First-principles data

[r2SCAN+rVV10] clean (110) surface of tungsten, benzotriazole adsorbed, 1.13 nm² cell: change in the surface-normal dipole moment per cell on adsorption, positive if its positive end is on the vacuum side = 0.66 e Å, ΔΦ = -1.06 eV, ZPVE contribution to the adsorption energy = -0.12 eV, harmonic adsorption entropy at 250 °C and 1 bar = -224 J/(mol K)
[r2SCAN+rVV10] silicon-rich hydrogenated amorphous silicon nitride (SiN:H) with 13% H (modelled as Si52N56H16), reaction Si-H + HF → Si-F + H2 of one molecule with one Si-H bond, at one 1.49 Å bond picked for a low product, with the attacked Si bonded to 1 H and 3 N, and the leaving H to 1 Si (remark: this method missed its lab check on reaction energies; the glass is a bond-switching model): net reaction energy (zero at infinitely separated molecule and glass, byproduct evolved as free gas, exothermic negative) = -1.63 eV